Computed values

1. Ti3Ta electrode on amorphous HfO2: r²SCAN (remark: a learned potential made the glass; this method failed a lab check: effective work function on HfO₂) effective work function 3.56 eV
2. B27 hafnium monoboride: r2SCAN+rVV10 V/N 12.8 Å³/atom
3. Rh2Si on InP(110): r2SCAN with HSE06 band edges (remark: this method failed a lab check: a barrier's change between two contacts on one III–V crystal; this method failed a lab check: a barrier's change between two nitrides or other such compounds on Si or Ge) ΦBn 0.163 eV, ΦBp 1.17 eV
4. Imm2 Cu2GeTe3(010) on R32 Ga7Te10(01-12): r2SCAN+rVV10 with HSE06 band edges (remark: this method failed a lab check: a barrier's change between two metals on one substrate) ΦBn 1.07 eV, ΦBp 0.420 eV
5. I-42m Cu2ZnSiTe4(001)/Pm-3m PbTiO3(100) heterointerface: r2SCAN+rVV10 with HSE06 band edges barrier height for holes going from Cu2ZnSiTe4 to PbTiO3 2.11 eV, barrier height for electrons going from PbTiO3 to Cu2ZnSiTe4 0.284 eV
6. P63/mmc Ti2AlC(0001) on P-62m CaAgP(10-10): r2SCAN+rVV10 (remark: this method failed a lab check: work of separation) interfacial work of separation 3.32 J/m^2
7. Fm-3m Au(110) covered by Imma BaAg2(011), coincidence cell 3: r2SCAN+rVV10 interfacial work of separation 1.96 J/m^2, shortest interfacial contact distance 2.75 Å, work function of BaAg2 minus that of Au -2.77 eV
8. I-42d ZnSnAs2(110) on R-3c AlF3(10-14): r2SCAN+rVV10 with HSE06 band edges barrier height for holes going from ZnSnAs2 to AlF3 7.06 eV, barrier height for electrons going from AlF3 to ZnSnAs2 -3.04 eV
9. Fm-3m Cu(100) on Ama2 Sr2GeSe4(010): r2SCAN+rVV10 with HSE06 band edges (remark: this method failed a lab check: a barrier's change between two metals on one substrate) ΦBn 0.643 eV, ΦBp 1.99 eV
10. Pd(111) coating on corundum-type Al2O3(01−12): r2SCAN+rVV10 interfacial distance 2.07 Å
11. P6_3mc InN(10-10) covered by Fd-3m Ge(111): r2SCAN+rVV10 interfacial work of separation 2.06 J/m^2, shortest interfacial contact distance 1.95 Å, interface dipole potential 0.860 eV
12. I-42m Ag2BaGeS4(001) on Fm-3m RbBr(100): r2SCAN+rVV10 interfacial work of separation 0.290 J/m^2, shortest interfacial contact distance 3.23 Å, interface dipole potential 1.14 eV
13. SrPo in Fm-3m: r²SCAN K0 31 GPa
14. P6_3/mmc Ru(10-10) covered by P6/mmm YbSi2(11-20), coincidence cell 2: r2SCAN+rVV10 interfacial work of separation 3.93 J/m^2, shortest interfacial contact distance 2.37 Å, work function of YbSi2 minus that of Ru -0.853 eV
15. Fm-3m TaN(100) on F-43m ScAuSn(110): r2SCAN+rVV10 with HSE06 band edges (remark: this method failed a lab check: a barrier's change between two metals on one substrate) ΦBn 0.407 eV, ΦBp -0.251 eV
16. Im-3m Li(111) on I4/mcm Zr2Si(101), fit 4: r2SCAN+rVV10 interfacial work of separation 1.85 J/m^2, shortest interfacial contact distance 2.51 Å, work function of Li minus that of Zr2Si -0.453 eV